Li3NbO4 (I-43m), (100) surface / DFT (r2SCAN) / surface energy: 0.70 J/m²
MnZr4N5 (I4/m) / DFT (r2SCAN) / density: 6.87 g/cm³ / energy above competing phases: 12 meV/atom / cohesive energy: 6.68 eV/atom / states at Fermi level: 0.20 per eV per atom
CsLi2Bi (R-3m) / r2SCAN+rVV10 / elongation of the equilibrium shape: 1 / flatness of the equilibrium shape: 1.22 / share of the equilibrium shape on its main form of face: 43 % / mean surface energy of the equilibrium shape: 0.36 J/m² / formation energy of a 5 nm particle: -0.516 eV per atom / sphericity of the equilibrium shape: 0.93
Ac4Al3CrO12 (Im-3m), ion: H, by: interstitial, directions: 3 / a search for hops corrected in HSE06 (with a learned potential, which alone relaxed some or all structures) / migration barrier for interstitial H in all three directions, by HSE06: 0.23 eV
TlNbSe2 (P-6m2) / r2SCAN+rVV10 / calculated band gap: 0.00 eV
Zr6Pb3C4 (R3m) / DFT (r2SCAN) / shear modulus: 72 GPa / Young's modulus: 177 GPa
RaO (Fm-3m) / hybrid DFT (HSE06) / calculated least direct gap: 3.12 eV
PrNiGa (P4/nmm), (001)-oriented surface, non-spin-polarized / DFT (r2SCAN) / surface energy: 0.55 J/m²
BiMn3(IO3)(SeO3)7 (P1) / hybrid DFT (HSE06) / energy of formation: -0.90 eV per atom
Co2NiGe3 (C2/m) / DFT (r2SCAN) / density: 8.35 g/cm³ / energy above competing phases: 42 meV/atom / cohesive energy: 4.41 eV/atom / states at Fermi level: 0.33 per eV per atom
Ca8Ti7H4O20 (P1) / r2SCAN+U / volume: 11.6 Å³ per atom
Ru2Ta3O10 (P42/mnm) / DFT (r2SCAN) / energy of formation: -2.42 eV per atom
Ba2Th3CSb3 (P63/mcm), (11-22)-oriented surface / DFT (r2SCAN) / work function: 2.63 eV
NaTlCu12Al16Th2O48 (Cmmm), (110)-oriented surface / DFT (r2SCAN) (remark: may be polar) / surface energy: 1.60 J/m²
Ca2Th2C5 (Pbam) / DFT (r2SCAN) / shear modulus: 46 GPa / Young's modulus: 117 GPa
CdGeO3 (C2/c) / hybrid DFT (HSE06) / net moment: 0.00 μB per atom
Co6GaB2 (Immm) / DFT (r2SCAN) / bulk modulus: 221 GPa
BiScO3 (R3c), (11-23)-oriented surface / DFT (r2SCAN) / surface energy: 1.09 J/m²
Ag2ZnO2 (P41212) / derived from HSE06, and from the study of doping limits (r2SCAN, against HSE06's band edges) / span between the two doping limits: 1.96 eV
Li4CaAs2 (R-3m), (10-11) surface / r2SCAN+rVV10 / surface energy: 0.71 J/m²
Zn3BePoTe3 (R3m) / HSE06 with spin-orbit coupling / calculated band gap: 1.01 eV
B20 PtGa, (201)-oriented surface / DFT (r2SCAN) / surface energy: 1.30 J/m²
Ti2ClF7 (C2/c) / DFT (r2SCAN) / shear modulus: 12 GPa / Young's modulus: 31 GPa
Nb3RuPtB4 (Pmmn), (107) surface / DFT (PBEsol) / work function: 4.61 eV